DFT results

r2SCAN run on Mo in #229, ordered alloy with Au substituting for 1 of 16 Mo atoms, Mo15Au cell in Pm-3m, no net charge, uniaxial-stress tension in [100], other stress components zero finished: transverse strain ε_⊥ orthogonal to [010] and the load under an applied tensile strain of 1% = -0.3 %, transverse strain ε_⊥ orthogonal to [010] and the load under an applied tensile strain of 2.5% = -0.8 %, transverse strain ε_⊥ orthogonal to [010] and the load under an applied tensile strain of 5% = -1.5 %, transverse strain ε_⊥ orthogonal to [010] and the load under an applied tensile strain of 7.5% = -2.2 %, transverse strain ε_⊥ orthogonal to [010] and the load under an applied tensile strain of 10% = -3.0 %, transverse strain ε_⊥ orthogonal to [010] and the load under an applied tensile strain of 11.2% = -3.4 %